Within ωB97X-D3(BJ), the gas-phase protolysis Ti(CH3)Cl3 + (CH3)2NNH2 → Ti(CH3N(CH3)NH)(CH3)Cl2 + HCl is found to have a reacting Ti-Cl bond length in reactant 1 of 2.17 angstrom, a MBO(Ti–Cl) for the reacting bond in the first reactant of 1.15, a Hirshfeld charge q_Ti in reactant 1 of 0.45 e, a length of the reacting H–N bond in the second reactant of 1.01 angstrom and a Mayer bond order in reactant 2 of the H–N bond involved in the reaction of 0.99. the protolysis reaction TiCl4(g) + CH3C(O)OH(g) → Ti(CH3C(O)O)Cl3(g) + HCl(g) was studied in ωB97X-D3(BJ), where its reacting Ti-Cl bond length in reactant 1 equals 2.16 angstrom, its MBO(Ti–Cl) for the reacting bond in the first reactant equals 1.20, its Hirshfeld charge q_Ti in reactant 1 equals 0.42 e, its length of the reacting H–O bond in the second reactant equals 0.97 angstrom and its Mayer bond order in reactant 2 of the H–O bond involved in the reaction equals 0.95.